Q: What does PET-OMat-S+D3(BJ) (machine-learned potential) give for MgZnSe₂ (No. 166) (remark: doubtful: the cell is unstable against strain in DFT)?
A: The shear modulus (VRH average) is 34.23 GPa, the modulus of elasticity (Hill average) is 89.60 GPa, the polycrystalline Poisson's ratio ν (Hill average) is 0.309, the longitudinal wave speed cL in a polycrystal is 4.825 km/s, the transverse wave speed cT in a polycrystalline solid is 2.537 km/s and the θD from the mean sound velocity is 314.7 K.

Task: estimate the MACE-MPA-0 (machine-learned potential) result for Ni4GaAl7 (R3m).
Answer: shear modulus (VRH average) 48.18 GPa, modulus of elasticity (Hill average) 125.5 GPa, elastic stiffness c11 172.5 GPa, elastic stiffness c12 74.44 GPa, elastic stiffness c13 71.43 GPa and elastic stiffness c33 176.3 GPa

Task: estimate the GGA-PBEsol result for CaGe3Se2S2 (P4/mmm).
Answer: shear modulus (VRH average) 40.89 GPa, modulus of elasticity (Hill average) 101.5 GPa, elastic stiffness c11 166.0 GPa, elastic stiffness c12 14.17 GPa, elastic stiffness c13 13.74 GPa and elastic stiffness c33 173.1 GPa

Task: estimate the MACE-MPA-0 (machine-learned potential) result for Pb₄SeSTe₂ (No. 10).
Answer: shear modulus (VRH average) 21.54 GPa, modulus of elasticity (Hill average) 55.10 GPa, polycrystalline Poisson's ratio ν (Hill average) 0.279, longitudinal wave speed cL in a polycrystal 3.014 km/s, transverse wave speed cT in a polycrystalline solid 1.668 km/s and θD from the mean sound velocity 174.2 K

Q: What does rVV10 give for InAlP2 (P-4m2) (on the lattice of GaAlP2)?
A: The shear modulus (VRH average) is 35.94 GPa, the modulus of elasticity (Hill average) is 97.45 GPa, the elastic stiffness c11 is 172.9 GPa, the elastic stiffness c12 is 70.36 GPa and the elastic stiffness c13 is 97.64 GPa.

Task: estimate the MACE-MPA-0 (machine-learned potential) result for KBiO₂ (No. 166).
Answer: shear modulus (VRH average) 34.23 GPa, modulus of elasticity (Hill average) 87.73 GPa, elastic stiffness c11 128.0 GPa, elastic stiffness c12 45.38 GPa, elastic stiffness c13 37.99 GPa and elastic stiffness c33 106.8 GPa

Task: estimate the EAM (force field) result for PtAg₄ (No. 71).
Answer: shear modulus (VRH average) 38.92 GPa and modulus of elasticity (Hill average) 105.6 GPa

Task: estimate the PET-MAD-S 1.6 (machine-learned potential) result for Ge₅HfN₈ (No. 6).
Answer: shear modulus (VRH average) 37.32 GPa and modulus of elasticity (Hill average) 104.1 GPa

Task: estimate the EAM (force field) result for B2 TiPt (No. 221) (remark: doubtful: the cell is unstable against strain in DFT).
Answer: shear modulus (VRH average) 27.62 GPa, modulus of elasticity (Hill average) 78.60 GPa, elastic stiffness c11 173.5 GPa, elastic stiffness c12 167.7 GPa and elastic stiffness c44 78.65 GPa

Q: What does rigid-ion Morse (force field) give for Ba2SrTi3O9 (P-3m1)?
A: The shear modulus (VRH average) is 89.54 GPa, the modulus of elasticity (Hill average) is 227.3 GPa, the elastic stiffness c11 is 311.2 GPa, the elastic stiffness c12 is 104.1 GPa, the elastic stiffness c13 is 78.64 GPa and the elastic stiffness c33 is 335.0 GPa.

Q: What does SevenNet-0 (machine-learned potential) give for Cd₄S₂TeSe (No. 1)?
A: The shear modulus (VRH average) is 11.66 GPa, the modulus of elasticity (Hill average) is 32.01 GPa, the max. Γ phonon freq. (computed cell) is 241.4 cm-1, the configurational energy relative to the ordered Pm structure containing 46% unlike pairs is 3.922 meV atom⁻¹, the polycrystalline Poisson's ratio ν (Hill average) is 0.372 and the longitudinal wave speed cL in a polycrystal is 3.361 km/s.

Q: What does PET-OMat-S (machine-learned potential) give for Cd₅ZnS₃Se₃ (No. 156)?
A: The shear modulus (VRH average) is 16.57 GPa, the modulus of elasticity (Hill average) is 44.74 GPa, the elastic stiffness c11 is 69.82 GPa, the elastic stiffness c12 is 39.50 GPa, the elastic stiffness c13 is 35.44 GPa and the elastic stiffness c33 is 87.57 GPa.